DFT results

With transition-state theory on r²SCAN+rVV10 (no better than guessing on published processes), we obtain for the initial uptake of bis(ethylcyclopentadienyl)ruthenium after the inhibitor ethanol (100 Pa; a full layer wherever it stays) on clean Co(0001) vs. methylated amorphous SiO2 as a proxy for SiOCH, with Si-CH3 and OH densities of 2.8 and 1.4 nm⁻² (at 10 Pa precursor) (remark: this method missed its lab check on sticking probabilities; first steps on ideal surfaces, not a film's selectivity; one patch of a glass that a learned potential made; the slab may have a lower form; this approach missed its lab check on selectivity; uptake on Co(0001) is rough; uptake on SiOCH is rough) a log10 of the uptake selectivity for Co(0001) over SiOCH (ratio of rates) at 250 °C of -4.1 and a log10 of the uptake selectivity for Co(0001) over SiOCH (ratio of rates) at 350 °C of -4.3.